Calculations on tetragonal Pb2HfTiO6 [P4mm] with GW (G0W0 from PBE) yield a calculated smallest direct gap of 3.567 eV.

Calculations on rhombohedral Ti4HfCN4 [R3m] (-1.5% equibiaxial strain in (0001)) with DFT (LDA) yield a V/N of 9.5 A^3/atom.

With DFT-r2SCAN, we obtain for NaLaTe2 [R-3m] (remark: doubtful: it includes the strain energy of another functional's geometry) a heat of formation of -1.66 eV atom⁻¹.

Calculations on monoclinic PdNi3Si4 [Pm] (+2.25% equibiaxial strain in (100)) with DFT-PBE yield a calculated VBM–CBM gap of 0.00 eV.

With DFT (LDA), we obtain for hexagonal TaReS4 [P-6m2] (remark: doubtful: it includes the strain energy of another functional's geometry) a heat of formation of -0.86 eV atom⁻¹.

With r2SCAN+rVV10, we obtain for hexagonal WMo2VSe8 [P-6m2] (biaxially strained by +1.5% in the (0001) plane, cell otherwise fixed) a total magnetic moment per atom of 0.08 Bohr magnetons per atom.

Calculations on CdCrF4 [I4/mcm] with DFT-PBE yield a total magnetic moment per atom of 0.67 Bohr magnetons per atom.

With DFT (LDA), we obtain for trigonal Mo2S3Se [P3m1] (+1.5% equibiaxial strain in (0001)) a hole conductivity effective mass (directional harmonic mean) of 0.677 m0.